We ran MS-B86bl on the CaAg2Ga (100) surface (Pnma) (3.9 Å film) (remark: doubtful) and found that its mean density of states in a window of roughly ±0.2 eV centred on E_F is 0.497 states/eV per atom.
We ran DFT (r2SCAN) on a film, in (11-20) orientation, of SrLaZn2Si2 (about 8 Å thick (on the ordered crystal's own axes), with Gd for the outermost La) (remark: doubtful: the cells may be in different spin or electronic states, so their differences needn't come from the stated change) and found that its mean density of states in a window of roughly ±0.2 eV centred on E_F is 0.421 states/eV per atom.
When a film, in (11-20) orientation, of SrCu3 (about 10 Å thick) is calculated with DFT (PBEsol) (remark: doubtful), the mean density of states in a window of roughly ±0.2 eV centred on E_F is 0.538 states/eV per atom.
We ran DFT (PBEsol) on a film, in (001) orientation, of TiCo (about 8 Å thick, with Ni for the outermost Co) and found that its mean density of states in a window of roughly ±0.2 eV centred on E_F is 0.971 states/eV per atom.